Computed values

Y3SeS2 (P-3m1)
functional: r2SCAN
electronic DOS at the Fermi energy: 0.48 per eV per atom

CaN4TcZn2 (Pmn21, #31)
functional: r2SCAN
net magnetization: 0.00 Bohr magnetons per atom

Cs2I6TlV (C2/m, #12)
functional: r²SCAN+U+rVV10 shifted to the HSE06 gap
theoretical offset of the absorption onset above the band gap: 0.01 eV
direct optical absorption onset E_onset at 10 μm⁻¹: 2.87 eV
direct-transition absorption coefficient α(589 nm): 0.84 per μm
η_max of an ideal 0.5 μm thick solar cell (direct transitions only): 23.4 %

dehydrated dioptase (CuO3Si)
functional: r2SCAN
electron effective mass for density of states calculations: 11 m₀
Nc at 300 K: 9.3e+20 cm⁻³
CB1–CB2 separation within the CBM spin channel: 0.00 eV
effective hole mass: 12 m₀
mh* (DOS): 6.5 m₀
valence band effective density of states Nv at 300 K: 4.1e+20 cm⁻³

Li3PaSe6Sn2 (C2/m, #12)
functional: r2SCAN
mean Li Bader volume: 4.3 Å³
mean Pa Bader volume: 20.1 Å³
mean Sn Bader volume: 22.9 Å³
mean Se Bader volume: 35.6 Å³

Te8Zr5 (C2/m, #12)
functional: r²SCAN+rVV10
resistivity–mean free path product along the worst axis: 107 ×10⁻¹⁶ Ω m²

ZrAl4C4 (P-3m1)
functional: r2SCAN
mean Zr Bader volume: 11.4 Å³
mean Al Bader volume: 4.4 Å³
mean C Bader volume: 19.3 Å³

Sr4Nb3MoO12 (Im-3m)
functional: r²SCAN+U
colour parameter L*: 57
color coordinate a*: -25
CIE b*: -5
chroma (C*ab): 25